{"formula": "Ba₂SrHf₂TiO₉", "sg": "Cmmm", "xc": "PBE+U", "remark": "doubtful: it includes the strain energy of another functional's geometry", "excess enthalpy over a mechanical mixture of Cmmm Ba₂SrTi₃O₉ and Cmmm Ba₂SrHf₃O₉ [meV atom⁻¹]": 1.308}